Crystal & Space group & Functional & Volume [Å³ per atom] \\
\hline
AgHg$_2$InS$_4$ & Cm & PET-MAD-S 1.6+D3(BJ) (machine-learned potential) & 25.0 \\